Q: What does r2SCAN meta-GGA give for fcc Cu Σ5(210)[001] STGB (Se on a host site at the boundary) (one Se atom per 0.14 nm² of boundary, pulled along its normal at 0 K with the lateral lattice held, 30-site bicrystal 3.6 Å across at its narrowest with boundaries 12 Å apart, strain counted from the clean bicrystal's length) (remark: not fully relaxed)?
A: The radius of the largest empty sphere between nuclei at 24% strain is 2.9 Å and the largest lateral relative displacement of neighbouring atom pairs at 24% strain is 2.7 Å.